Calculated properties

formula & symmetry & system & theory & result \\
\hline
K2Ba3Ta2W2O15 & P-3m1 & temperature: 300 & Boltzmann equation in PET-MAD, on a structure that the potential relaxed and DFT didn't & share of the lattice thermal conductivity that is tunnelling between modes at 300 K by the Boltzmann equation in a learned potential 17.42 %; share of the heat-carrying phonons' scattering that is by four-phonon collisions at 300 K by the Boltzmann equation in a learned potential 8.2 %; free path beyond which half of the heat is carried at 300 K by the Boltzmann equation in a learned potential 7.6 nm; lattice thermal conductivity along a at 300 K by the Boltzmann equation in a learned potential 3.10 W/(m K); lattice thermal conductivity along b at 300 K by the Boltzmann equation in a learned potential 3.10 W/(m K); lattice thermal conductivity along c at 300 K by the Boltzmann equation in a learned potential 0.84 W/(m K) \\
CaCuZn₄(112̄0) surface & P6̄m2 & - & PBEsol & work function 3.8 eV \\
Sc₂ReAl & Fm3̄m & - & r²SCAN & bulk modulus 123 GPa \\
Nb₄C₂NCl₂ & P3̄m1 & spin-orbit: if heavy & linear response in r2SCAN & electron-phonon coupling λ 1.15 \\
Cs₂GaP & Fmmm & - & r²SCAN & volume 38 Å³ per atom \\
MgAl₃SiP₅ & P2₁ & - & DD-r2SCANH & calculated band gap 2.8 eV \\
BeVF₄ & Cmcm & - & r2SCAN+rVV10 & formation energy -3.3 eV per atom \\
V₆SiAs & Pm3̄ & - & r2SCAN+rVV10 & net magnetic moment 0.0 μB per atom \\
Na2TaWO6 & R32 & - & r²SCAN & formation energy -2.6 eV per atom \\
La6YS8 & Fm-3m & - & isotropic Eliashberg theory in r2SCAN & superconducting temperature by isotropic Eliashberg theory in r2SCAN 0.0 K \\
Mg₂PdZnGe₂ & P4̄m2 & - & r²SCAN & net magnetic moment 0.0 μB per atom \\
Be₂PdO₃ & P4₂/mmc & - & r²SCAN & net magnetic moment 0.0 μB per atom \\